Computed values

Formula & Space group & System & Method & Result \\
\hline
Sr2SSe & P4/mmm & - & PBEsol & directionally averaged long-wavelength refractive index 2.263; optical anisotropy Δn (n$_e$ − n$_o$) -0.003 \\
tetragonal Os$_6$AlSi & #123 & lattice fixed to that of Ni$_6$AlSi & PBEsol & lowest zone-center optical phonon frequency (negative if imaginary) 50.54 cm^-1 \\